Formula  Symmetry  System  Functional  Result
TaMnAl2  P4/mmm  on the lattice of VMnAl2  PBEsol  transverse speed of sound in a polycrystal 2.964 km/s; elastic Debye temperature 416.8 K
Mg2CdSnO4  Imm2  -  GW (G₀W₀@r²SCAN)  computed smallest direct gap 2.888 eV